DFT results

formula, space group, system, method, remark, result, measured
EuLuCl₆, #174, -, DFT-PBEsol, -, N(E) within ~0.2 eV of E_F 0.953 states/eV per atom; near-E_F spin polarization 98.76 %; maximum local spin moment 6.159 μ_B, -
CoPtNi₂, #166, -, r²SCAN+rVV10, -, N(E) within ~0.2 eV of E_F 1.051 states/eV per atom; mean Fermi velocity ⟨v_F⟩ 3.517 10⁵ m/s; near-E_F spin polarization -71.98 %; maximum local spin moment 1.977 μ_B, -
alpha-Ti₂O₃, -, "+3% biaxial strain parallel to (0001), zero out-of-plane strain", GFN1-xTB (tight binding), -, N(E) within ~0.2 eV of E_F 1.978 states/eV per atom; E_strain 19.18 meV/atom; avg. in-plane stress (+ = tension) 9.566 GPa, -
MgCo₃O₄, #156, -, DFT-PBEsol, -, N(E) within ~0.2 eV of E_F 0.897 states/eV per atom; near-E_F spin polarization -72.15 %; maximum local spin moment 2.483 μ_B, -
AgCu2Al3, Fmm2, -, vdW-DF-C09, -, N(E) within ~0.2 eV of E_F 0.298 states/eV per atom, -
IrCoNiSi₆, #107, "+3% biaxial strain parallel to (001), zero out-of-plane strain", DFT-PBE, -, N(E) within ~0.2 eV of E_F 0.292 states/eV per atom; E_strain 24.66 meV/atom; avg. in-plane stress (+ = tension) 8.893 GPa, -
IrCoNiAl₃, #156, -, DFT-PBE, -, N(E) within ~0.2 eV of E_F 0.615 states/eV per atom; near-E_F spin polarization -7.91 %; maximum local spin moment 0.361 μ_B, -
Ag2Cu3NiSn2, R3m, at 3 GPa, vdW-DF-cx, -, N(E) within ~0.2 eV of E_F 0.326 states/eV per atom, -
Li2NbOsO6, R3, +2.4% biaxial strain in the (0001) plane, DFT-PBEsol, -, N(E) within ~0.2 eV of E_F 0.551 states/eV per atom, -
ZrTiSi2, Cmmm, -, DFT (LDA), doubtful, N(E) within ~0.2 eV of E_F 0.521 states/eV per atom, -
Al2SbBi, P4mm, -, vdW-DF2, -, N(E) within ~0.2 eV of E_F 0.159 states/eV per atom; mean Fermi velocity ⟨v_F⟩ 4.767 10⁵ m/s, -
epsilon-Fe, -, -, rSCAN, not the ground state; doubtful, N(E) within ~0.2 eV of E_F 1.191 states/eV per atom; mean Fermi velocity ⟨v_F⟩ 3.669 10⁵ m/s, -
SnGe, #44, +3.6% [010] uniaxial strain, revPBE, -, "N(E) within ~0.2 eV of E_F 0.112 states/eV per atom; E_strain 8.630 meV/atom; σ (uniaxial, tension positive) 2.297 GPa", -
Ru₂Pt, #194, using the Ru₂Ni cell parameters, DFT-PBE, -, N(E) within ~0.2 eV of E_F 0.971 states/eV per atom, -
Na4MgAu, I422, -, DFT (LDA), -, N(E) within ~0.2 eV of E_F 0.396 states/eV per atom, -
L10 CoPd, -, -, DFT-PBE, -, N(E) within ~0.2 eV of E_F 1.222 states/eV per atom; mean Fermi velocity ⟨v_F⟩ 3.228 10⁵ m/s; near-E_F spin polarization -77.52 %; maximum local spin moment 1.896 μ_B, "CoPd (phase not stated): ordered moment = 2 μB (for Co, neutron diffraction)"